Computed values

Formula & Symmetry & System & Method & Computed VBM–CBM gap [eV] \\
\hline
Cd$_4$SeTe$_3$ & Amm2 & - & r2SCAN0 & 2.15 \\
ZrWSi & - & thin film exposing the (001) face, approximately 8 Å thick, indexed in the ordered unit cell, with Hf on the outermost Zr sites & r2SCAN & 0.00 \\
Cd$_3$Zn$_2$S$_2$Te$_3$ & Imm2 & (100)-oriented surface, 8.6 Å slab & HSE06 & 1.97 \\
MgCd2Hg2Se5 & I-4m2 & (100) surface, 4.3 Å film & HSE06 & 2.28 \\